Computed values

When rhombohedral CuGaC4PN3 (R3m) is calculated with DFT (LDA) (remark: doubtful: the cell and its end members may not have kept one structure), the mixing energy relative to CuGaC4N4 and CuGaC4P4 in the P-43m structure is -32.81 meV per atom.